We ran GGA-PBEsol on Al2InGaO6 (R3) (+1.6% uniaxial strain along [11-20]) and found that its mean electron mass is 0.30 m_e.